Simulation summary

compound; symmetry; case; theory; remark; result
reaction Mo(CH2CHCH2)Cp(CO)2* → MoCp(CO)2* + CH2CHCH2* on Mo(110) precovered with 4.6 O per nm²; -; 1.75 nm² cell; optB88-vdW//rev-vdW-DF2; "the same calculation in rev-vdW-DF2 missed its lab check on clean surfaces' barriers; the clean surface's value is doubtful"; TS energy shift, covered minus clean surface, gas-referenced 0.72 eV
a-ZrO2-coated a-Al2O3; -; "O atom (bonded to 3 Zr at 1.96 to 2.27 Å; 1.7 Å from the defect's centre; 0.5 Å into the amorphous ZrO2 from the interface) at an O vacancy (charge +2; 0.9 Å into the amorphous Al2O3 from the interface) in a stack"; r²SCAN ΔSCF on HSE06 geometries; "atoms' shifts narrowly missed their lab check; one small model of the interface; includes a wider rearrangement of the stack; atoms move off their sites"; defect-induced shift in the O 1s binding energy of the same atom 0.89 eV
α-quartz silicon dioxide; P3221, No. 154; pair made of an interstitial Cu atom and S replacing O, charge 0, spin 1/2, about C1 symmetry, nucleus: Cu with 2 O at 2.15 to 2.22 Å, 1 S at 2.22 Å and 1 Si at 2.26 Å, part of the defect and with the most spin; DD-PBE0 on HSE06 geometries; "not checked against measurements; this charge is never the stable one"; ⁶³Cu NQCC (eQV_zz/h) -27.8 MHz
gas-phase ligand-exchange reaction MoOCl3 + SiH2Cl2 → MoH(O)Cl2 + SiHCl3; -; -; ωB97X-D3(BJ); -; "Mo–Cl interatomic distance for the bond that reacts in the first reactant 2.24 Å; Mayer bond index for the Mo-Cl bond that reacts in the first reactant 1.09; Hirshfeld atomic charge on molybdenum in reactant 1 0.76 e; r(Si-H) for the reacting bond of reactant 2 1.47 Å; Mayer bond order in reactant 2 of the Si–H bond involved in the reaction 0.94; net atomic charge of Si in the second reactant from Hirshfeld analysis 0.35 e"
α-Al2O3; R-3c; interstitial Rh, charge +1, spin 1, about S6 symmetry, nucleus: O with 4 Al at 1.85 to 1.98 Å, 4.66 Å from the atom with the most spin, mean of 6 alike; PBEsol on HSE06 geometries; -; "isotropic ¹⁷O hyperfine constant A_iso -1.79 MHz; ¹⁷O dipolar hyperfine coupling T (A∥ = a_iso + 2T) -0.35 MHz; nuclear quadrupole coupling constant of ¹⁷O 2.20 MHz; net unpaired spin inside the atomic Voronoi polyhedron 0.004 electrons"
amorphous In-Zn oxide (In:Zn = 5:1); -; "O atom (bonded to 4 In; 3.45 Å from the defect) at interstitial H (charge -1; as a hydroxyl; nearest metals Zn at 2.5 Å, In at 2.6 Å, In at 2.6 Å, In at 2.7 Å and In at 3.1 Å)"; r2SCAN; "such values missed their lab check; a learned potential made the glass; it may ionize in a larger cell; metals trap two of the electrons, and in HSE06 such forms are almost never as stable as charge +1; includes a lasting rearrangement of the glass"; "C_Q(¹⁷O) 2.31 MHz; EFG tensor asymmetry 0.73"
Me-amd ligand loss from AlH(Me-amd)* to give AlH* and Me-amd* on the (0001) surface of cobalt; -; Me-amd: N,N'-dimethylacetamidinate; rev-vdW-DF2; this method puts whole depositions too far uphill; energy change of the surface reaction, each species adsorbed on its own 0.81 eV
tantalum mononitride; P-6m2, No. 187; La diffusing by the vacancy mechanism, on Ta's site, paired with a vacancy of Ta; PBEsol on r²SCAN geometries; "not checked against measurements; may not be converged with the cell's size; a structure wasn't relaxed in its final electronic state"; Eb(solute–vacancy), with Eb > 0 for attraction 1.99 eV
the reaction Ni(Me-amd)2(g) + 15/2 O2(g) → Ni(s) + 4 CO2(g) + 4 HCN(g) + 7 H2O(g); -; Me-amd: N,N'-dimethylacetamidinate; ωB97M-V with measured sublimation enthalpies; this method missed its lab check; enthalpy of reaction at 298 K -28.96 eV
amorphous Ga-Zn oxide (Ga:Zn = 1:5); -; "O atom (bonded to 4 Zn; 2.20 Å from the defect) at interstitial H (charge +1; as a hydroxyl; nearest metals Zn at 2.3 Å, Zn at 2.5 Å, Zn at 2.5 Å, Zn at 2.6 Å and Zn at 2.7 Å)"; r2SCAN; "not checked against measurements; a learned potential made the glass; without the cell's charged background, about 0.2 eV higher per unit of positive charge; with the core hole its sign may differ"; "initial-state ΔBE(O 1s) vs. the O mean in the defect-free film 0.18 eV; initial-state O 1s core-level binding energy shift relative to the same atom in the defect-free structure 0.17 eV"
substitutional germanium on an tungsten site in a-W50Si20N30; -; mean over sites; RPBE on r²SCAN geometries; "not checked against measurements; a learned potential made the glass; only 1 site gave a value; sites were chosen for an easy hop of the host's atom"; "defect-pair binding energy with a neighbouring V_W (positive: attractive, negative: repulsive) 0.34 eV; hopping barrier to a neighbouring vacant W site 1.47 eV; ΔEa vs W self-diffusion, vacancy hop (barrier difference − binding) -0.96 eV"
hydroxylated m-ZrO2(001) with 7.5 bridging OH/nm²; -; "band of the bend of OH bonded to two Zr (the 2nd highest in wavenumber of 4 such; 4 modes per cell), 1.1 nm² cell"; rev-vdW-DF2; such values missed their lab check in r2SCAN+rVV10; harmonic band position averaged over modes with intensities as weights 672 1/cm